Computed values

formula; system; functional; remark; Ga 2p BE shift vs. mean Ga BE of the defect-free film [eV]
amorphous phase of InGaZnO₄ (270 K/ps quench); "Ga atom (neighbours O at 1.85, 1.86, 1.86 and 1.93 Å; nearest metal In at 3.05 Å; 2.41 Å from the defect) at an O vacancy (charge +2; the missing O was bonded to 1 In and 2 Ga; nearest metals Ga at 2.1 Å, In at 2.2 Å, Ga at 2.4 Å, Zn at 3.0 Å and Ga at 3.0 Å)"; LAK ΔSCF on r2SCAN geometries; "not checked against measurements; a learned potential made the glass; includes a lasting rearrangement of the glass; without the cell's charged background, about 0.2 eV higher per unit of positive charge"; 0.50